Simulation summary

DFT (r2SCAN) run on BaTiSeS2 in C2221 finished: average partial charge on barium by Bader partitioning = 1.56 e, average partial charge on titanium by Bader partitioning = 1.78 e, average partial charge on selenium by Bader partitioning = -1.10 e, average partial charge on sulfur by Bader partitioning = -1.12 e
r²SCAN+U run on Cr2Cs6O7 in P2_1/c, monoclinic finished: average partial charge on cesium by Bader partitioning = 0.83 e, average partial charge on chromium by Bader partitioning = 1.92 e, average partial charge on oxygen by Bader partitioning = -1.26 e
r²SCAN+rVV10 run on C4H6AgN3 in I-42d finished: average partial charge on silver by Bader partitioning = 0.56 e, average partial charge on carbon by Bader partitioning = 0.53 e, average partial charge on nitrogen by Bader partitioning = -0.97 e, average partial charge on hydrogen by Bader partitioning = 0.04 e
DFT (r2SCAN) run on IrFeHfSc in F-43m, cubic finished: average partial charge on scandium by Bader partitioning = 1.54 e, average partial charge on hafnium by Bader partitioning = 1.52 e, average partial charge on iron by Bader partitioning = -0.73 e, average partial charge on iridium by Bader partitioning = -2.33 e
r²SCAN+rVV10 run on MnAc6Ge2S14 in P3, trigonal finished: average partial charge on manganese by Bader partitioning = 1.23 e, average partial charge on actinium by Bader partitioning = 2.10 e, average partial charge on germanium by Bader partitioning = 1.45 e, average partial charge on sulfur by Bader partitioning = -1.19 e
DFT (r2SCAN) run on PbTeO4 in C2/c finished: average partial charge on lead by Bader partitioning = 1.48 e, average partial charge on tellurium by Bader partitioning = 3.44 e, average partial charge on oxygen by Bader partitioning = -1.23 e
DFT (r2SCAN) run on Al2InN3 in Cc, monoclinic finished: average partial charge on indium by Bader partitioning = 1.51 e, average partial charge on aluminum by Bader partitioning = 2.48 e, average partial charge on nitrogen by Bader partitioning = -2.15 e
r²SCAN+rVV10 run on C8H12N2O2 in P2_1/c, monoclinic finished: average partial charge on carbon by Bader partitioning = 0.22 e, average partial charge on hydrogen by Bader partitioning = 0.06 e, average partial charge on oxygen by Bader partitioning = -0.60 e, average partial charge on nitrogen by Bader partitioning = -0.67 e
r²SCAN+rVV10 run on NH4HPO3F in P-1, triclinic finished: average partial charge on nitrogen by Bader partitioning = -1.19 e, average partial charge on hydrogen by Bader partitioning = 0.54 e, average partial charge on phosphorus by Bader partitioning = 3.88 e, average partial charge on oxygen by Bader partitioning = -1.52 e, average partial charge on fluorine by Bader partitioning = -0.85 e
DFT (r2SCAN) run on La5Ga3 in I4/mcm finished: average partial charge on lanthanum by Bader partitioning = 0.99 e, average partial charge on gallium by Bader partitioning = -1.66 e
DFT (r2SCAN) run on Y4Ir2Zn in R-3m finished: average partial charge on yttrium by Bader partitioning = 1.55 e, average partial charge on iridium by Bader partitioning = -2.69 e, average partial charge on zinc by Bader partitioning = -0.83 e
r²SCAN+rVV10 run on BaICl in Pnma finished: average partial charge on barium by Bader partitioning = 1.57 e, average partial charge on iodine by Bader partitioning = -0.74 e, average partial charge on chlorine by Bader partitioning = -0.82 e